the reaction Ta(CH3)3Cl2* → Ta(CH3)3Cl* + Cl* on Si-terminated TaSi2(10-12) precovered with 6.5 I per nm² (1.53 nm² cell) was studied in rev-vdW-DF2 (remark: this method missed its lab check on clean surfaces' barriers; the surface itself rearranges; an adsorbed state may be short-lived; the saddle has no imaginary mode on a rigid slab; the layer rearranges into a higher form than its reference, and a lower one may exist; the search may have missed a lower arrangement of the layer; the saddle is mainly another motion than the bond's breaking), where its activation barrier from the adsorbed reactant equals 1.75 eV.

Within rev-vdW-DF2, the reaction Pt(CH3)3(Cp)* → Pt(cyclo[CCHCHCHCH])(CH3)3* + H* on Si-terminated PtSi(011) (axes b < a < c) precovered with 5.7 Cl per nm² (simulation cell of 1.58 nm² in the surface plane) (remark: this method missed its lab check on clean surfaces' barriers; the surface itself rearranges; the layer rearranges into a higher form than its reference, and a lower one may exist) is found to have an activation barrier from the adsorbed reactant of 1.32 eV and an energy of the transition state relative to the gas-phase reactant of 0.89 eV.

Within r2SCAN+rVV10//rev-vdW-DF2, the acetylacetonate complex Rh(acac)(CO)2* splitting into Rh(acac)(CO)* and CO* on Rh(211) precovered to 11.2 H per nm² (1.78 nm² cell, acac: acetylacetonate) (remark: the same calculation in rev-vdW-DF2 missed its lab check on clean surfaces' barriers; the slab's lower magnetic state isn't used) is found to have an activation barrier from the adsorbed reactant of 0.11 eV, an energy of the transition state relative to the gas-phase reactant of -3.64 eV and an energy of the transition state less that on the clean surface, both relative to the gas of 1.00 eV.

decomposition of Si3H8* to SiH3SiH2* + SiH3* on C54-structured TiSi2(111) with Si termination and a precoverage of 5.9 I/nm² (simulation cell of 1.36 nm² in the surface plane) was studied in rev-vdW-DF2 (remark: this method missed its lab check on clean surfaces' barriers; it may split as it lands; the layer has a lower arrangement that the search missed; the layer rearranges into a higher form than its reference, and a lower one may exist), where its activation barrier from the adsorbed reactant equals 1.24 eV.